1. V_O+H complex in a-GaZnO with Ga:Zn = 5:1, defect charge 0, H bridging Ga and Zn at 1.61 and 1.85 Å respectively, H to nearest O 2.41 Å: DFT-r2SCAN (remark: a learned potential made the glass) Bader charge of H -0.40 e